First-principles data

Formula & Space group & Functional & Calculated band gap [eV] \\
\hline
Cs$_{3}$PO$_{4}$ & P2$_{1}$/m & evGW0 & 6.86 \\